Simulation summary

HSE run on Ta-Pt compound TaPt4 (I4/m, no. 87) finished: density of states within about 0.2 eV of the Fermi energy = 0.718 states/eV per atom
r2SCAN+SOC run on ordered In0.5Ga0.5Sb (R3m, no. 160) finished: density of states within about 0.2 eV of the Fermi energy = 0.019 states/eV per atom